rutile GeO2 (P42/mnm) containing 2.2×10²¹ cm⁻³ substitutional Ce on Ge sites (6.25% site fraction), periodic neutral dopants, r2SCAN lattice of the undoped material, dopant site symmetry mmm, SOC not included; LAK on r2SCAN geometries (remark: not checked against measurements; another form is close in energy, and other methods may prefer it); theoretical mean energy of the lowest impurity band in the gap (above the valence band edge) 2.79 eV; theoretical bottom of the lowest impurity band in the gap (above the valence band edge) 2.79 eV; theoretical top of the lowest impurity band in the gap (above the valence band edge) 2.80 eV; filling of the lowest impurity band in the gap 0.0 %; share on Ce of the lowest impurity band in the gap 99 %; share on Ce's neighbors of the lowest impurity band in the gap 0.0 %